First-principles data

Within DFT (r2SCAN), AlRhF6 (R-3, #148) (+3% [1-100] uniaxial strain, lateral dimensions fixed) is found to have a static dielectric constant κ of 5.0.